First-principles data

When As4 Mo1 (C2/c, No. 15) is calculated with r2SCAN, the total magnetic moment per atom is 0.00 μB/atom. When coulsonite (FeV2O4) is calculated with r²SCAN+U, the total magnetic moment per atom is 0.00 μB/atom. Experiment gives FeV2O4 (Fd-3m) a saturation moment per atom of 0.151 μB (spinel). When As1 Co1 Ta4 (I422, No. 97) is calculated with r2SCAN, the total magnetic moment per atom is 0.00 μB/atom. When As4 Ba2 La3 (P6_3/mcm, No. 193) is calculated with r2SCAN, the total magnetic moment per atom is 0.00 μB/atom. We ran r2SCAN on Rb4 S10 Sc5 (C2/m, No. 12) and found that its total magnetic moment per atom is 0.00 μB/atom. We ran r²SCAN+U on Sr4Fe3MoO12 (Cm) and found that its total magnetic moment per atom is 0.00 μB/atom. When La3MgBi5 (P63/mcm) is calculated with r²SCAN+rVV10, the total magnetic moment per atom is 0.00 μB/atom. We ran r2SCAN on Na2CoTiO4 (Pc) and found that its total magnetic moment per atom is 0.00 μB/atom. We ran r2SCAN on Ca1 O8 Ta2 Th1 (P2, No. 3) and found that its total magnetic moment per atom is 0.00 μB/atom. We ran PBE on Co5 Na1 O8 (F-43m, No. 216) and found that its total magnetic moment per atom is 0.29 μB/atom. We ran PBE on Tm2WO6 (P42/mnm) (remark: 4f moments left out) and found that its total magnetic moment per atom is 0.00 μB/atom. We ran r²SCAN+U on Cl6 Co1 Cr1 Cs1 (F-43m, No. 216) and found that its total magnetic moment per atom is 0.67 μB/atom. We ran HSE06 on Ba1 Cu2 Se2 (I4/mmm, No. 139) and found that its total magnetic moment per atom is 0.00 μB/atom. We ran r2SCAN on PaAl3 (Pm-3m) and found that its total magnetic moment per atom is 0.00 μB/atom. We ran r2SCAN on O11 P2 V4 (P-1, No. 2) and found that its total magnetic moment per atom is 0.00 μB/atom. We ran r2SCAN on Lu1 Ni2 P2 Zr1 (P6_3/mmc, No. 194) and found that its total magnetic moment per atom is 0.00 μB/atom. We ran PBE on Bi2 Li4 Mg1 (I2_12_12_1, No. 24) and found that its total magnetic moment per atom is 0.00 μB/atom. When Cr1 K1 O6 Ti2 (C2/m, No. 12) is calculated with r²SCAN+U, the total magnetic moment per atom is 0.00 μB/atom. When Ba1 K1 O6 Re2 (Fm-3m, No. 225) is calculated with r2SCAN, the total magnetic moment per atom is 0.00 μB/atom. When Cu2 Ni1 O3 (C2/m, No. 12) is calculated with r²SCAN+U, the total magnetic moment per atom is 0.00 μB/atom. We ran r²SCAN+D4 on Hf1 S6 Ti2 (P-31m, No. 162) and found that its total magnetic moment per atom is 0.00 μB/atom. When CsAuUNTe (P4/nmm) is calculated with r2SCAN (remark: the magnetic order is undecided), the total magnetic moment per atom is 0.32 μB/atom. When ordered PdTe0.5Se1.5 (P1, No. 1) is calculated with r2SCAN, the total magnetic moment per atom is 0.00 μB/atom. We ran r2SCAN on Ca2(CN2)Te (C2/m) and found that its total magnetic moment per atom is 0.00 μB/atom. When Cs1 Ru1 Se2 (C2/m, No. 12) is calculated with r2SCAN, the total magnetic moment per atom is 0.00 μB/atom. When Cr2 H2 O5 Sr3 (I4/mmm, No. 139) is calculated with PBE, the total magnetic moment per atom is 0.00 μB/atom. We ran r2SCAN on Na2CaTi2O5 (C2/m) and found that its total magnetic moment per atom is 0.00 μB/atom. When K2 N2 O8 Ti5 (C2/m, No. 12) is calculated with r2SCAN, the total magnetic moment per atom is 0.00 μB/atom. We ran r2SCAN on As2 Pd3 Rb1 (C2/m, No. 12) and found that its total magnetic moment per atom is 0.00 μB/atom. We ran r²SCAN+rVV10 on As2 Si1 (P-4, No. 81) and found that its total magnetic moment per atom is 0.00 μB/atom. We ran r2SCAN on Eu1 Na1 O6 Ti2 (R3, No. 146) and found that its total magnetic moment per atom is 0.60 μB/atom. We ran r2SCAN on Pt4 Sb1 W2 (P4/mmm, No. 123) and found that its total magnetic moment per atom is 0.00 μB/atom.